Formula; Symmetry; Case; Theory; Remark; Result
Mg4AsCl5; Cmmm, No. 65; -; r2SCAN+rVV10; -; magnetic moment per atom 0.0 μB per atom
Mg2(CN2)Cl2; P-3m1; -; r²SCAN; -; magnetic moment per atom 0.0 μB per atom
WSe2 containing 10^20.7 Nb atoms/cm³, grown at 1100 °C and anion richness 0.5 (0 = anion-poor, 1 = anion-rich); -; -; r2SCAN; -; "log₁₀(p/cm⁻³) 20.70; E_A − E_V 0.0823 eV; dopant supersaturation -0.265 eV"
Sr3O(OH)4; R-3m, No. 166; -; r2SCAN+rVV10; -; "E_ST (hole) 0.93 eV; energy of the self-trapped hole level above the valence band maximum 2.16 eV"
AcAlN2; P21/c, No. 14; -; r²SCAN; -; cell volume per atom 16 Å^3/atom
Na2BeF4; Fddd; -; r²SCAN; -; formation energy per atom -3.2 eV/atom
WO2F2; Fmm2, No. 42; -; HSE06+D3; -; magnetic moment per atom 0.0 μB per atom
ErNiIn2; Cmcm; -; r²SCAN; -; formation energy per atom -0.5 eV/atom
AlInAs2/GaInAsSb heterostructure with a cation-first interface and +0.25% strain in GaInAsSb; -; -; LDA; positive if it keeps its carrier in the second material; "valence band offset 0.361 eV; ΔE_CB 0.426 eV"
cubic double perovskite Ba2MgWO6; -; -; r²SCAN; -; "calculated density 7.21 g cm⁻³; E_compound − E_competing phases -54 meV per atom; E_coh 6.08 eV/atom"
Na2TaNbO6; R3, No. 146; -; HSE; -; theoretical smallest direct gap 4.25 eV
LuPd2Sn; Fm-3m; (110) surface; r²SCAN; -; surface energy γ 1.2 J/m2
GaAs, doped with 10^17.5 cm⁻³ Cd, grown at 675 °C with anion share 0.4; -; -; HSE (33% exact exchange) defect energies in mass action; an upper limit; log10(compensating charge concentration [cm^-3]) 12
ZrS2; P63mc, No. 186; -; r2SCAN+D4; -; "sliding barrier ΔE_slide 0.83 meV Å⁻²; barrier height for layer gliding (at the higher-barrier gap where there are two) 0.83 meV Å⁻²"
Si: silicon with 3 N added and 1 Si removed, in charge state +1, structure c8e9a5; -; -; PBEsol; -; ΔE vs. initial structure -1.31 eV
ReMnRh2(0 0 1); P4/mmm, No. 123; -; PET-MAD, on a structure that it relaxed and DFT didn't; -; "E_ads(N) (MLIP relaxation and energy) -2.78 eV; E_ads(O) (MLIP relaxation and energy) -1.81 eV; E_ads(N) − E_ads(O) (MLIP relaxation and energies) -0.97 eV"